InGaZnO4 quenched into the amorphous state at 270 K ps⁻¹, O atom (neighbours Zn at 1.93 Å (which has 4 O), Zn at 2.09 Å (4 O), In at 2.18 Å (4 O), In at 2.23 Å (6 O); 3.15 Å from the defect) at an O vacancy (charge 0; the missing O was bonded to 2 In and 1 Ga; nearest metals In at 1.7 Å, In at 1.8 Å, Ga at 2.4 Å, Ga at 3.5 Å and In at 3.7 Å), 1 eV broadening, energy scale calibrated to ZnO's measured peak / r²SCAN with half a core hole (remark: not checked against measurements; a learned potential made the glass; includes a lasting rearrangement of the glass) / O K-edge XAS peak cross-section (1st of 5 peaks): 1.01 Mb / cross section at the 2nd of 5 maxima in the O K-edge NEXAFS: 1.00 Mb / σ_peak (O K-edge XAS, peak 3 of 5): 0.82 Mb / peak absorption cross section σ_peak at the oxygen K edge (4th peak out of 5): 0.73 Mb / peak absorption cross section σ_peak at the oxygen K edge (5th peak out of 5): 0.45 Mb
amorphous In-Zn oxide (In:Zn = 1:2), O atom (of a hydroxyl; neighbours Zn at 1.99 Å (which has 4 O), Zn at 2.00 Å (4 O), Zn at 2.15 Å (4 O); H at 0.987 Å; 0.99 Å from the defect) at interstitial H (charge +1; as a hydroxyl; nearest metals Zn at 2.3 Å, Zn at 2.5 Å, Zn at 2.5 Å, In at 2.6 Å and Zn at 2.7 Å), 1 eV broadening, energy scale calibrated to ZnO's measured peak / r²SCAN with a full core hole (remark: not checked against measurements; a learned potential made the glass) / O K-edge XAS peak cross-section (1st of 4 peaks): 0.99 Mb / cross section at the 2nd of 4 maxima in the O K-edge NEXAFS: 1.16 Mb / σ_peak (O K-edge XAS, peak 3 of 4): 0.51 Mb / peak absorption cross section σ_peak at the oxygen K edge (4th peak out of 4): 0.47 Mb
amorphous GaZnO_x (Ga/Zn = 1/1), O atom (neighbours Ga at 1.83 Å (which has 4 O), Ga at 1.86 Å (4 O), Zn at 1.91 Å (4 O)), defect-free, quenched sample 7, 1 eV broadening, energy scale calibrated to ZnO's measured peak / LAK with a full core hole on r²SCAN geometries (remark: not checked against measurements; a learned potential made the glass) / O K-edge XAS peak cross-section (1st of 2 peaks): 1.36 Mb / cross section at the 2nd of 2 maxima in the O K-edge NEXAFS: 0.44 Mb
amorphous In-Ga-Zn oxide (In:Ga:Zn = 1:2:1), O atom (neighbours Ga at 1.83 Å (which has 4 O), Ga at 1.86 Å (4 O), In at 2.14 Å (6 O)), defect-free, quenched sample 6, 1 eV broadening, energy scale calibrated to ZnO's measured peak / r²SCAN with half a core hole (remark: not checked against measurements; a learned potential made the glass) / O K-edge XAS peak cross-section (1st of 2 peaks): 0.99 Mb / cross section at the 2nd of 2 maxima in the O K-edge NEXAFS: 1.04 Mb
amorphous InZnO_x (In/Zn = 1/3), O atom (neighbours Zn at 1.95 Å (which has 4 O), Zn at 1.97 Å (4 O), Zn at 2.01 Å (4 O), In at 2.28 Å (5 O)), defect-free, quenched sample 5, 1 eV broadening, energy scale calibrated to ZnO's measured peak / r²SCAN with a full core hole (remark: not checked against measurements; a learned potential made the glass) / O K-edge XAS peak cross-section (1st of 3 peaks): 1.01 Mb / cross section at the 2nd of 3 maxima in the O K-edge NEXAFS: 0.83 Mb / σ_peak (O K-edge XAS, peak 3 of 3): 0.64 Mb
amorphous GaZnO_x (Ga/Zn = 1/2), O atom (neighbours Ga at 1.87 Å (which has 4 O), Zn at 1.95 Å (4 O), Zn at 2.01 Å (4 O), Zn at 2.05 Å (4 O)), defect-free, quenched sample 1, 1 eV broadening, energy scale calibrated to ZnO's measured peak / r²SCAN with a full core hole (remark: not checked against measurements; a learned potential made the glass) / O K-edge XAS peak cross-section (1st of 2 peaks): 1.22 Mb / cross section at the 2nd of 2 maxima in the O K-edge NEXAFS: 0.40 Mb
amorphous InGaO_x (In/Ga = 3/1), O atom (neighbours Ga at 1.93 Å (which has 4 O), In at 2.14 Å (4 O), Ga at 2.22 Å (5 O), In at 2.24 Å (5 O)), defect-free, quenched sample 7, 1 eV broadening, energy scale calibrated to ZnO's measured peak / LAK with a full core hole on r²SCAN geometries (remark: not checked against measurements; a learned potential made the glass) / O K-edge XAS peak cross-section (1st of 3 peaks): 1.10 Mb / cross section at the 2nd of 3 maxima in the O K-edge NEXAFS: 0.86 Mb / σ_peak (O K-edge XAS, peak 3 of 3): 0.70 Mb
amorphous In-Ga-Zn oxide (In:Ga:Zn = 2:1:2), O atom (neighbours Zn at 1.86 Å (which has 4 O), Zn at 1.89 Å (4 O), In at 2.10 Å (6 O)), defect-free, quenched sample 6, 1 eV broadening, energy scale calibrated to ZnO's measured peak / r²SCAN with a full core hole (remark: not checked against measurements; a learned potential made the glass) / O K-edge XAS peak cross-section (1st of 4 peaks): 0.90 Mb / cross section at the 2nd of 4 maxima in the O K-edge NEXAFS: 0.75 Mb / σ_peak (O K-edge XAS, peak 3 of 4): 0.55 Mb / peak absorption cross section σ_peak at the oxygen K edge (4th peak out of 4): 0.51 Mb
non-crystalline In–Ga–Zn oxide with [In]:[Ga]:[Zn] = 2:1:1, O atom (neighbours Zn at 1.91 Å (which has 3 O), Zn at 1.97 Å (4 O), In at 2.15 Å (5 O), Zn at 2.19 Å (5 O)), defect-free, quenched sample 7, 1 eV broadening, energy scale calibrated to ZnO's measured peak / r²SCAN with a full core hole (remark: not checked against measurements; a learned potential made the glass) / O K-edge XAS peak cross-section (1st of 3 peaks): 1.17 Mb / cross section at the 2nd of 3 maxima in the O K-edge NEXAFS: 0.70 Mb / σ_peak (O K-edge XAS, peak 3 of 3): 0.51 Mb
amorphous InZnO_x (In/Zn = 5/1), O atom (neighbours In at 2.08 Å (which has 5 O), In at 2.11 Å (5 O), In at 2.27 Å (6 O), In at 2.27 Å (5 O)), defect-free, quenched sample 2, 1 eV broadening, energy scale calibrated to ZnO's measured peak / r²SCAN with half a core hole (remark: not checked against measurements; a learned potential made the glass) / O K-edge XAS peak cross-section (1st of 3 peaks): 1.30 Mb / cross section at the 2nd of 3 maxima in the O K-edge NEXAFS: 1.00 Mb / σ_peak (O K-edge XAS, peak 3 of 3): 0.86 Mb
amorphous InZnO_x (In/Zn = 1/5), O atom (neighbours Zn at 1.89 Å (which has 3 O), Zn at 1.94 Å (3 O), Zn at 1.99 Å (4 O), In at 2.23 Å (6 O); 3.45 Å from the defect) at an O vacancy (charge +2; the missing O was bonded to 4 Zn; nearest metals Zn at 2.1 Å, Zn at 2.5 Å, Zn at 2.6 Å, Zn at 2.7 Å and Zn at 3.7 Å), 1 eV broadening, energy scale calibrated to ZnO's measured peak / LAK with a full core hole on r²SCAN geometries (remark: not checked against measurements; a learned potential made the glass; includes a lasting rearrangement of the glass) / O K-edge XAS peak cross-section (1st of 3 peaks): 0.93 Mb / cross section at the 2nd of 3 maxima in the O K-edge NEXAFS: 0.92 Mb / σ_peak (O K-edge XAS, peak 3 of 3): 0.53 Mb
amorphous GaZnO_x (Ga/Zn = 5/1), O atom (neighbours Ga at 1.84 Å (which has 4 O), Ga at 1.91 Å (5 O), Ga at 1.98 Å (5 O)), defect-free, quenched sample 5, 1 eV broadening, energy scale calibrated to ZnO's measured peak / r²SCAN with half a core hole (remark: not checked against measurements; a learned potential made the glass) / O K-edge XAS peak cross-section (1st of 2 peaks): 1.61 Mb / cross section at the 2nd of 2 maxima in the O K-edge NEXAFS: 0.63 Mb
amorphous InZnO_x (In/Zn = 1/1), O atom (neighbours Zn at 1.86 Å (which has 4 O), Zn at 2.00 Å (4 O), Zn at 2.02 Å (5 O), In at 2.09 Å (5 O)), defect-free, quenched sample 6, 1 eV broadening, energy scale calibrated to ZnO's measured peak / r²SCAN with half a core hole (remark: not checked against measurements; a learned potential made the glass) / O K-edge XAS peak cross-section (1st of 2 peaks): 1.13 Mb / cross section at the 2nd of 2 maxima in the O K-edge NEXAFS: 1.04 Mb
amorphous InGaO_x (In/Ga = 1/1), O atom (neighbours Ga at 1.82 Å (which has 4 O), Ga at 1.86 Å (4 O), In at 2.15 Å (6 O)), defect-free, quenched sample 5, 1 eV broadening, energy scale calibrated to ZnO's measured peak / LAK with a full core hole on r²SCAN geometries (remark: not checked against measurements; a learned potential made the glass) / O K-edge XAS peak cross-section (1st of 3 peaks): 0.89 Mb / cross section at the 2nd of 3 maxima in the O K-edge NEXAFS: 0.97 Mb / σ_peak (O K-edge XAS, peak 3 of 3): 0.71 Mb
amorphous In-Ga oxide (In:Ga = 1:5), O atom (of a hydroxyl; neighbours Ga at 1.88 Å (which has 4 O), Ga at 1.89 Å (5 O); H at 1.043 Å; 1.04 Å from the defect) at interstitial H (charge +1; as a hydroxyl; nearest metals Ga at 2.3 Å, Ga at 2.6 Å, Ga at 2.8 Å, Ga at 2.8 Å and Ga at 2.8 Å), 1 eV broadening, energy scale calibrated to ZnO's measured peak / r²SCAN with a full core hole (remark: not checked against measurements; a learned potential made the glass) / O K-edge XAS peak cross-section (1st of 3 peaks): 1.37 Mb / cross section at the 2nd of 3 maxima in the O K-edge NEXAFS: 0.72 Mb / σ_peak (O K-edge XAS, peak 3 of 3): 1.24 Mb
amorphous GaZnO_x (Ga/Zn = 2/1), O atom (of a hydroxyl; neighbours Ga at 1.88 Å (which has 4 O), Ga at 1.93 Å (5 O); H at 0.973 Å; 0.97 Å from the defect) at interstitial H (charge +1; as a hydroxyl; nearest metals Ga at 2.5 Å, Ga at 2.6 Å, Ga at 2.7 Å, Zn at 2.9 Å and Ga at 2.9 Å), 1 eV broadening, energy scale calibrated to ZnO's measured peak / r²SCAN with half a core hole (remark: not checked against measurements; a learned potential made the glass; includes a lasting rearrangement of the glass) / O K-edge XAS peak cross-section (1st of 2 peaks): 1.51 Mb / cross section at the 2nd of 2 maxima in the O K-edge NEXAFS: 0.60 Mb